Calculated properties

a free-standing (100) film of 6 cation layers cut from polar orthorhombic (Pca21) Hf0.5Zr0.5O2, polar axis c, Hf and Zr in alternate planes, 1×2 cell, bare, doped with 1 La for Hf and 1 F for O per 51 Å² cell, dopants in the second cation layer at the face with the lower vacuum level before doping | one-shot HSE06 on r2SCAN+rVV10 orbitals and geometries (remark: the same calculation in r2SCAN+rVV10 missed its lab check) | ΔE_seg referenced to the film's central layers (negative if exothermic) -0.509 eV per La